Within GGA-PBEsol, Pd$_{2}$Co$_{3}$Si$_{10}$ (C2/m) is found to have a crystallographic density D$_{x}$ of 5.422 g/cc, a nearest-neighbor distance averaged over all atoms of 2.300 Å, a lattice parameter a of 6.647 Å, a b-axis lattice constant of 3.832 Å, a c of 16.28 Å and a conventional unit-cell parameter β of 97.98 °. Within GGA-PBE, VSi$_{3}$C$_{4}$ (P3m1) is found to have a crystallographic density D$_{x}$ of 3.502 g/cc, a nearest-neighbor distance averaged over all atoms of 1.905 Å, a lattice parameter a of 3.107 Å, a c of 10.40 Å and an average distance from the V site to its 4 nearest neighbors of 1.973 Å. Within GGA-PBE, Al$_{4}$AsP$_{3}$ (P-43m) is found to have a crystallographic density D$_{x}$ of 2.663 g/cc, a nearest-neighbor distance averaged over all atoms of 2.401 Å, a lattice parameter a of 5.561 Å and an average distance from the Al site to its 4 nearest neighbors of 2.408 Å. Co$_{2}$Fe$_{2}$TiY (Imm2) was studied in GGA-PBE (remark: doubtful), where its crystallographic density D$_{x}$ equals 7.114 g/cc, its nearest-neighbor distance averaged over all atoms equals 2.562 Å, its lattice parameter a equals 4.869 Å, its b-axis lattice constant equals 5.098 Å, its c equals 6.890 Å and its average distance from the Ti site to its 16 nearest neighbors equals 2.932 Å. RuB4 (Pnnm) was studied in GGA-PBE, where its crystallographic density D$_{x}$ equals 5.811 g/cc, its nearest-neighbor distance averaged over all atoms equals 1.803 Å, its lattice parameter a equals 4.757 Å, its b-axis lattice constant equals 5.539 Å, its c equals 3.130 Å and its average distance from the Ru site to its 12 nearest neighbors equals 2.250 Å. Sr$_{2}$SbCl (P4/mmm) was studied in GGA-PBEsol, where its crystallographic density D$_{x}$ equals 4.117 g/cc, its nearest-neighbor distance averaged over all atoms equals 2.987 Å, its lattice parameter a equals 5.618 Å, its c equals 4.248 Å and its average distance from the Cl site to its 4 nearest neighbors equals 2.809 Å. Within GGA-PBEsol, SbO2 (Fm-3m) is found to have a crystallographic density D$_{x}$ of 7.048 g/cc, a nearest-neighbor distance averaged over all atoms of 2.274 Å, a lattice parameter a of 5.253 Å and a shortest Sb nearest-neighbor distance of 2.274 Å. As measured, SbO2 (phase not stated) has a density of 6.64 g/cm³ (artificial, from specific gravity). Within GGA-PBEsol, GeZrTi$_{2}$O$_{8}$ (P-4m2) is found to have a crystallographic density D$_{x}$ of 5.330 g/cc, a nearest-neighbor distance averaged over all atoms of 1.921 Å, a lattice parameter a of 3.398 Å, a c of 10.46 Å and an average distance from the Ge site to its 4 nearest neighbors of 1.898 Å. MnRuPtPd (Pmmm) was studied in GGA-PBE (remark: not the ground state), where its crystallographic density D$_{x}$ equals 13.17 g/cc, its nearest-neighbor distance averaged over all atoms equals 2.719 Å, its lattice parameter a equals 3.838 Å, its b-axis lattice constant equals 3.851 Å, its c equals 3.903 Å and its average distance from the Ru site to its 12 nearest neighbors equals 2.732 Å. Al$_{6}$CuNi (P-6m2) was studied in GGA-PBE, where its crystallographic density D$_{x}$ equals 3.854 g/cc, its nearest-neighbor distance averaged over all atoms equals 2.489 Å, its lattice parameter a equals 4.281 Å, its c equals 7.714 Å and its average distance from the Cu site to its 11 nearest neighbors equals 2.676 Å. Within PBE+D3(BJ), SnHfS$_{4}$ (P3m1) is found to have a crystallographic density D$_{x}$ of 5.297 g/cc, a nearest-neighbor distance averaged over all atoms of 2.557 Å, a lattice parameter a of 3.631 Å, a c of 11.68 Å and an average distance from the Hf site to its 6 nearest neighbors of 2.543 Å. Within GGA-PBEsol, Ru2PdNiSi4 (Pm) is found to have a crystallographic density D$_{x}$ of 7.521 g/cc, a nearest-neighbor distance averaged over all atoms of 2.375 Å, a lattice parameter a of 5.592 Å, a b-axis lattice constant of 3.046 Å, a c of 6.216 Å and a conventional unit-cell parameter β of 90.51 °.